Computed values

| Formula | Symmetry | Theory | Width of the hyperbolic energy window [eV] | Chroma | Lightness in CIE L*a*b* colour space | CIE a* | Color coordinate b* | Flat-surface absorptance averaged over the solar spectrum [%] |
|---|---|---|---|---|---|---|---|---|
| Sb4Te3 | R-3m, #166 | r²SCAN+D4 | 0.00 | 3 | 87 | 1 | -3 | 33 |